DFT results

crystal, symmetry, theory, lowest direct band-to-band transition energy minus band gap in DD-r2SCANH [eV]
triclinic Cs3 Hf2 K1 O6, P-1, DD-r²SCANH with spin-orbit coupling, 0.02
tetragonal Be1 Te1, P42/mnm, DD-r²SCANH with spin-orbit coupling, 0.29
monoclinic Al2 O5 Si1, C2/c, DD-r²SCANH, 0.00
monoclinic Ge1 O14 Si3 Y4, Pm, DD-r²SCANH with spin-orbit coupling, 0.07
rhombohedral Cu1 H2 Li1, R-3m, DD-r²SCANH with spin-orbit coupling, 0.13
rhombohedral Cu1 N2 P1, R-3m, DD-r²SCANH with spin-orbit coupling, 0.35
MgGa2SiN4, I-42m, DD-r²SCANH with spin-orbit coupling, 0.17